According to DFT (r2SCAN), the ScVPt₂Sn₂(011) surface [Pmn2₁] (outermost layer Pt₀.₅Sn (out of ScPtSn), subsurface VPtSn) has a work function Φ of 4.34 eV.